First-principles data

According to LDA+U, RbAmO2F2 (11-20) (R-3m, #166) (6.3 Å thin film) has an ionization energy of 5.4 eV.
According to N12, Pt substituting for Na in RbNaS (P4/nmm) (1 in 8) has a total spin magnetic moment of the cell of 1 Bohr magnetons and a maximum spin magnetic moment on a single atom of 0.482 Bohr magnetons.